Calculated properties

gaseous Mo(CO)4(N2)⁺, doublet, cation of: tetracarbonyl(dinitrogen)molybdenum
functional: ωB97X-D3(BJ)
maximum bond angle θ(C-Mo-N): 177 deg

gaseous Mo(CO)4(N2), name: tetracarbonyl(dinitrogen)molybdenum
functional: ωB97X-D3(BJ)
maximum bond angle θ(C-Mo-N): 178 deg